Li$_{2}$YBiTe$_{4}$ (P2/m); r2SCAN+rVV10; closest Li–Te contact distance: 3.01 Å; closest Y–Te contact distance: 3.08 Å; closest Bi–Te contact distance: 3.12 Å
CrNbVO6 (P42nm); r2SCAN+U shifted to the HSE06 gap; static index of refraction (electronic only): 2.51; high-frequency dielectric constant: 6.32; refractive index at 589 nm: 2.74; zero-frequency electronic birefringence Δn(0): 0.067; optical birefringence at 589 nm: 0.062; direct absorption onset at α = 1 μm⁻¹: 2.46 eV
CoPd$_{3}$Ge$_{4}$ (Pm); DFT-r2SCAN; bulk elastic modulus: 133 GPa
La$_{2}$AuZn$_{4}$Ge$_{3}$ (P$\bar{4}$m2); DFT-r2SCAN; DOS at the Fermi level (SOC included): 0.19 per eV per atom
C$_{12}$H$_{12}$F$_{8}$I$_{2}$N$_{2}$ (P2$_{1}$/c); r2SCAN+rVV10; average volume per atom: 11.4 Å3/atom
RbCdScCl6 (P-31c); r2SCAN+rVV10; heat of formation: -2.12 eV per atom
Ba2MgFeO6 (Fm-3m); r2SCAN+U; electron occupation of the 5p subshell per barium atom: 5.9; occupied Ba 5p band center relative to the Fermi level: -9.93 eV; electron occupation of the 3d subshell per iron atom: 5.6; occupied Fe 3d band center relative to the Fermi level: -5.21 eV; electron occupation of the 2p subshell per oxygen atom: 5.1; occupied O 2p band center relative to the Fermi level: -1.96 eV
SrIn$_{4}$S$_{7}$ (Pmmn); r2SCAN+rVV10 shifted to the HSE06 gap; theoretical optical absorption onset relative to E$_{g}$: 0.49 eV; direct absorption onset at α = 10 μm⁻¹: 3.41 eV; α$_{dir}$(589 nm): 0.00 per μm; ideal solar conversion efficiency of a 0.5 micron thick PV cell without phonon-assisted absorption: 4.6 %